{"compound": "rhombohedral HgCaO2", "space_group": "R-3m, no. 166", "method": "r2SCAN+rVV10", "E_f [eV per atom]": -2.0}
{"compound": "InP with 2×10¹⁴ cm⁻³ C at +0.6% strain", "method": "VASP (r2SCAN)", "remark": "the next with an even envelope", "splitting ΔE to the next level [meV]": 27.7}
{"compound": "orthorhombic CuSrBaSi", "space_group": "Pmmn, no. 59", "system": "(001) surface plane", "method": "DFT (r2SCAN)", "workfunction [eV]": 2.3}
{"compound": "tetragonal TaSn2O4Cl", "space_group": "P4/mmm, no. 123", "method": "DFT (r2SCAN)", "calculated minimum direct band gap [eV]": 0.43}
{"compound": "trigonal Si3BC3P", "space_group": "P3m1, no. 156", "method": "DFT (r2SCAN)", "mean atomic volume [Å³ per atom]": 11}
{"compound": "BP, doped with 10^18.54 cm⁻³ Si, grown at 1100 °C with anion share 0 and 10^−1 bar of hydrogen, annealed at 700 °C", "method": "Our DFT code (r2SCAN)", "remark": "in holes, at the solubility limit", "doping limit in cm⁻³ (log10)": 19.48}
{"compound": "10 nm layer of Ga18In18N36:Be", "method": "VASP (PBE+U)", "defect energy level relative to the valence band maximum [eV]": 0.6548, "log10 of the nonradiative SRH lifetime [s]": -9.18, "internal quantum efficiency under 1000 A/cm² injection [%]": 1.71}
{"compound": "Mg3Pd5", "space_group": "Pbam", "method": "DFT (r2SCAN)", "D_calc [g/cm³]": 8.17, "decomposition energy ΔE_d (compound minus competing phases) [meV/atom]": 0, "cohesive energy (E_coh) [eV per atom]": 3.83, "density of states at the Fermi energy [per eV per atom]": 0.27}
{"compound": "Be-doped (10^18.95 cm⁻³) GaP alloyed with 35% GaAs and grown at 1000 °C with an anion share of 0.45", "method": "HSE (33% exact exchange) with charged-cell correction", "acceptor transition level relative to the VBM [eV]": 0.0327}
{"compound": "hexagonal SnY2", "space_group": "P63/mmc, no. 194", "system": "(10-12) surface plane", "method": "DFT (r2SCAN)", "γ_surf [J m-2]": 1.0}
{"compound": "WSe2 doped to 10^20.6 cm⁻³ with niobium, grown at 1100 °C in 10^−3.5 bar of hydrogen with the anion chemical potential a fraction 0.3 of the way from the anion-poor to the anion-rich limit, and subsequently annealed at 425 °C", "method": "VASP (PBEsol with hybrid band edges)", "log₁₀(p/cm⁻³)": 20.60, "acceptor transition level relative to the VBM [eV]": 0.139, "log₁₀ of the solute saturation concentration in cm⁻³": 20.86, "thermodynamic supersaturation [eV]": -0.171}
{"compound": "hexagonal PtBaNa", "space_group": "P63/mmc, no. 194", "method": "DFT (PBE)", "E_f [eV per atom]": -0.4}